Q: What does HSEsol+SOC give for trigonal Zr3Pt2NiGe3 in #156?
A: The calculated minimum direct band gap is 1.708 eV and the directionally averaged hole effective mass (harmonic mean) is 0.478 m₀.

Task: estimate the N12-SX result for tetragonal AgNa2VSe4 in #121 (constrained to the KNa2VSe4 lattice).
Answer: calculated minimum direct band gap 1.234 eV